We ran r2SCAN+rVV10 on the reaction O-H* + WF6 → O-WF5* + HF (first ligand exchange) on hydroxylated wurtzite ZnO(10$\bar{1}$0) with 3.0 terminal OH, 3.0 bridging OH and 3.0 H$_2$O per nm² (lateral cell area of 1.34 nm²) (remark: other bonds change too) and found that its d(H–F) at the TS (bond formed) is 0.99 Å, its d(W–O) at the TS (bond formed) is 1.80 Å, its TS bond length of the O–H bond that is cleaved is 1.47 Å, its TS bond length of the W–F bond that is cleaved is 2.68 Å and its lower bound on the imaginary frequency of the transition state is 95 cm^-1.